Computed values

| crystal | symmetry | functional | calculated bandgap energy [eV] |
|---|---|---|---|
| C22H18CuLu2N2O18 | P-1 | r2SCAN+rVV10 | 1.92 |
| Cs2B12Cl12 | Fm-3, no. 202 | HSE | 4.77 |
| CeIrSb | Pnma, no. 62 | HSE | 0.00 |
| CePu3P4 | Cmmm | HSE | 0.00 |
| Ba2CeCu2Se5 | C2/m | r2SCAN+rVV10 | 0.27 |
| RhTaO4 | I4_1md, no. 109 | HSE | 2.74 |
| AgCu2PdCl6 | R-3, no. 148 | r2SCAN+rVV10 | 0.00 |
| Na2Cr2USe6 | C2/m, no. 12 | HSE | 1.50 |
| AgP2 | C2/m, no. 12 | HSE | 0.00 |
| Hf2RuPdBi2 | I-42d, no. 122 | HSE | 0.55 |
| CsCuBe2F8 | R-3, no. 148 | HSE | 3.24 |
| AgBO2 | Cc | GW (G₀W₀@r2SCAN) | 3.41 |
| C8H8Cl2CuN4O8 | C2/c, no. 15 | HSE | 3.88 |
| BaMgPdZn | R3m, no. 160 | r²SCAN | 0.00 |
| Mg4RhZn3 | P4/mmm, no. 123 | r²SCAN | 0.00 |
| TiIr4Zn2Sn | P4/mmm, no. 123 | HSE | 0.00 |
| EuAmZrVO6 | Cm, no. 8 | HSE | 0.28 |
| KCN4HO5 | Cc | HSE | 4.51 |
| FeRu4Ga3 | P4/mmm, no. 123 | r²SCAN | 0.00 |
| GeTaTe6 | C2/m, no. 12 | HSE | 0.00 |
| AgCu2TeO6 | C2/c, no. 15 | r2SCAN+U | 0.66 |
| Rb3Ta(O2)4 | I-42m, no. 121 | r²SCAN | 3.93 |
| CsRbRu2S4 | Cm, no. 8 | HSE | 1.02 |
| GaCrMoO6 | P4_2nm, no. 102 | HSE | 2.25 |